Computed values

When Si_B in calcite-type InBO₃ (R-3c, No. 167) (x_Si = 25%) is calculated with rSCAN, the theoretical largest energy gap near the Fermi level is 2.594 eV and the theoretical energy gap between occupied and unoccupied states is 0.000 eV. In the lab, undoped InBO3 (calcite type, R-3c) shows a band gap of 5.3 eV (powder).
We ran PBE on Br substituting for Se (next to 2 Hf and 1 Pt) in HfPtS2Se2 (Pm) (1 in 8) (remark: doubtful) and found that its total spin moment m_s of the cell is 0.333 μB and its largest local spin magnetic moment μ_spin is 0.121 μB.
When a HfZrCN(1 1 0) slab (P4/mmm, No. 123) (slab thickness = 9.2 Å) is calculated with PBEsol, the work function is 3.1 eV.
When an anatase HfO₂(1 0 0) slab (slab thickness = 8.0 Å) is calculated with HSE06@PBE, the VBM depth below vacuum is 7.9 eV.